First-principles data

stannite CuZn$_2$GaSe$_4$ (I$\bar{4}$2m, no. 121) by r2SCANh → formation energy -0.8 eV per atom